{"compound": "OH-terminated β-Ga2O3(010) with 5.8 terminal and 5.8 bridging hydroxyls per nm²", "system": "surface Ga atom (bonded to 4 O, and to N of the adsorbate; 1.9 Å below the adsorbate-free surface's top heavy atom) beside the adsorbed product of the step OH* + NH3 → NH2* + H2O, at a coverage of 0.73/nm²", "method": "HSE06 ΔSCF on r²SCAN+rVV10 geometries", "remark": "its lab check passed, but had no case like this; its calibration, in a metal, may not carry over; the product may have lower forms", "core-level Ga 2p3/2 binding energy (from the vacuum level of the adsorbate-free surface, calibrated to one measured line) [eV]": 1122.67}
{"compound": "bare GaN(10-10)", "system": "surface Ga atom (bonded to 3 N, and to C of the adsorbate; 0.1 Å above the adsorbate-free surface's top heavy atom) beside intact adsorbed C2H4, coverage 1.01 per nm²", "method": "PBEsol ΔSCF on r²SCAN+rVV10 geometries", "remark": "its lab check passed, but had no case like this; its calibration, in a metal, may not carry over", "core-level Ga 2p3/2 binding energy (from the vacuum level of the adsorbate-free surface, calibrated to one measured line) [eV]": 1121.57}